Li2MgHfO4 in #119
functional: DD-r²SCANH with spin-orbit coupling
excess of the least direct gap over the band gap by DD-r2SCANH: 0.19 eV